Computed values

With r²SCAN, we obtain for Ca4Ta2O9 [P-3c1] a ρ_calc of 5.48 g/cm3, a ΔE vs. competing phases of 16 meV per atom and a cohesive energy of 6.65 eV atom⁻¹. Calculations on Ag2MgGeTe4 [Pc] with HSE06 yield a theoretical smallest direct gap of 1.29 eV, a ρ_calc of 5.32 g/cm3 and a ΔE vs. competing phases of -5 meV per atom.